First-principles data

At the ωB97M-V/SMD//B3LYP-D4 with no outer waters level, [Sn(SO<sub>4</sub>)(OH)(H<sub>2</sub>O)<sub>2</sub>]- in aqueous media (distorted seesaw, singlet, ligand bound by 1 sulfuryl O; ligand, in any protonation state: sulfate) shows a Wiberg bond order from Sn to the ligand's sulfuryl O of 0.43, a WBI(Sn–OH) of 0.66, a lowest Sn–O(H2O) WBI of 0.20 and a Sn–H₂O Wiberg bond order (highest value) of 0.21.